{"formula": "rock-salt ScSe", "sg": "Fm-3m", "xc": "DFT-r2SCAN", "rms displacement along one axis at 298 K (Sc) [Å]": 0.115, "rms displacement along one axis at 298 K (Se) [Å]": 0.085}